Na₈SbSe₇ (space group Cm) (far configuration) was studied in HISS, where its computed energy gap between occupied and unoccupied states equals 0.000 eV.
In₄SnSe₈ (space group R3m) was studied in BEEF-vdW, where its computed energy gap between occupied and unoccupied states equals 0.000 eV.
Substitutional In on the Hg site (InHg) in AgHg₂GaSe₄ (space group I-42m) (on 1 of 8 sublattice sites) was studied in N12, where its computed energy gap between occupied and unoccupied states equals 0.000 eV.
Substitutional Pb on the Tl site (PbTl) in Rb₂NaTlF₆ (space group Fm-3m) (on 1 of 4 sublattice sites) was studied in GW (G0W0@r²SCAN), where its computed energy gap between occupied and unoccupied states equals 3.180 eV.
A neutral vacant Rb site (VRb) in Rb₂HfClBr₅ (space group I4mm) (cell size N_atoms = 36) was studied in TASK (remark: doubtful: the cell's symmetry or starting geometry may have kept it from a lower structure), where its computed energy gap between occupied and unoccupied states equals 0.000 eV.
A neutral vacant Se site (VSe) (site 1 of 4) in SnPtSe₄ (space group P-3m1) (cell size N_atoms = 48) was studied in LDA, where its computed energy gap between occupied and unoccupied states equals 0.000 eV.
Substitutional Hg on the Al site (HgAl) (site 2 of 2) in ordered In₀.₆Al₀.₄As₀.₄Sb₀.₆ (space group Cm) (on 1 of 6 sublattice sites) was studied in TPSS, where its computed energy gap between occupied and unoccupied states equals 0.000 eV.
Within HSE06+D3(BJ), a neutral Ga antisite on the Se site (GaSe) (site 1 of 2) in ordered Ga₀.₇₅Al₀.₂₅Se₀.₅S₀.₅ (space group P3m1) (cell size N_atoms = 32) (remark: doubtful: the moment doesn't fit the electron count, so bands are partly filled on this k-mesh) is found to have a computed energy gap between occupied and unoccupied states of 0.000 eV, a net spin magnetic moment per cell of 1.5 μ_B and a maximum local spin moment of 0.262 μ_B.
Substitutional P on the Mg site (PMg) in rock-salt MgSe (space group Fm-3m) (on 1 of 16 sublattice sites) was studied in RS-DDH, where its computed energy gap between occupied and unoccupied states equals 1.361 eV, its net spin magnetic moment per cell equals 1 μ_B and its maximum local spin moment equals 0.346 μ_B.
orthorhombic YTiO₃ was studied in HSE12s, where its computed energy gap between occupied and unoccupied states equals 2.931 eV and its maximum local spin moment equals 0.755 μ_B. Experiment gives it an ordered moment of 0.77 μB (powder, for Ti, low temperature, neutron diffraction).
A neutral Hg antisite on the Mg site (HgMg) (site 2 of 2) in Mg₂Cd₄HgSe₇ (space group R3m) (cell size N_atoms = 42) was studied in LDA, where its computed energy gap between occupied and unoccupied states equals 0.120 eV.
Within PBEsol, a neutral P antisite on the Al site (PAl) (next to 4 Sb) in ordered In₀.₆Al₀.₄P₀.₆Sb₀.₄ (space group Cm) (cell size N_atoms = 30) is found to have a computed energy gap between occupied and unoccupied states of 0.000 eV.
Within HSE06, a neutral Hf vacancy (site 2 of 2) in Cu4Hf3Sn4 (space group I-42m) (33-atom cell) is found to have a computed energy gap between occupied and unoccupied states of 0.000 eV.
Within sX-LDA, Sn substituting for Si (site 13 of 13) in Ge2Si13C (space group Cm) (1 in 39) is found to have a computed energy gap between occupied and unoccupied states of 0.061 eV.
Substitutional Pb on the Si site (PbSi) in MgCu₂SiS₄ (space group Pmn2₁) (on 1 of 4 sublattice sites) was studied in r2SCAN, where its computed energy gap between occupied and unoccupied states equals 0.622 eV.
ordered In₀.₇₅Al₀.₂₅As₀.₈₇₅Sb₀.₁₂₅ (space group P3m1) was studied in HSE06, where its computed energy gap between occupied and unoccupied states equals 0.016 eV.